DFT results

* Mo (molybdenum) (space group Im-3m), (100) cleavage through a layer of substitutional Nb on Mo sites, 1 Nb per 4 primitive in-plane unit cells (planar density 2.52 × 10¹⁴ cm⁻²), electrically neutral cell, fracture plane between layers initially 1.58 Å apart: r²SCAN (remark: may be of another magnetic state; r2SCAN probably overstates the clean faces' magnetism) rigid separation energy in the large-separation limit 7.466 J/m²